First-principles data

We ran r²SCAN+rVV10 on Rb3Ba2NpS6 (C2/m) and found that its me* is 3.80 m₀.